Simulation summary

r²SCAN+rVV10 run on PtLa2CaO6 (space group P21/c, no. 14) finished: mean atomic volume = 14 A^3/atom
HSE06 run on PdBaTe2 (space group Cmcm, no. 63) finished: calculated lowest direct bandgap = 0.36 eV
derived from the RPA on formation and cohesion (on PBEsol's orbitals) run on AlTi2 (space group P63/mmc, no. 194) finished: RPA heat of formation per unit mass = 0.728 kJ/g
r²SCAN run on Al2Au2Tb (space group P4/nmm, no. 129) (remark: 4f moments left out) finished: magnetic moment per atom = 0.0 μ_B/atom